DFT results

GaB2Al3P6 (P31m)
functional: DFT (PBEsol)
mass per unit volume: 2.900 g/cm^3
nearest-neighbor distance averaged over all atoms: 2.135 angstrom
lattice constant a: 6.244 angstrom
lattice constant c: 6.073 angstrom
P-site bond distance averaged over the first neighbor shell: 2.129 angstrom

CoSi (Pmmn, orthorhombic)
functional: MACE-MPA-0 (machine-learned potential)
V/N: 11.1 A^3/atom